- InGaSeTe in P$\bar{6}$m2, point defect Sn$_{\mathrm{Ga}}$, under -0.5% of biaxial strain in the (0001) plane (on the ordered crystal's own axes), 1 in 8: PBE+D3(BJ) lattice constant a 4.024 Å, lattice constant c 16.84 Å, mean distance from the doped site to its 4 nearest neighbours 2.730 Å, change in volume per atom 0.601 %